Computed values

formula	symmetry	case	functional	Q_Bader(V), q = 0 [e]	Q_Bader(V), q = -1 [e]
luzonite Ga3AlAs4	P-43m	vanadium (V, which isn't a vacancy) on Al's site, an ordered alloy	r2SCAN meta-GGA	1.24	1.11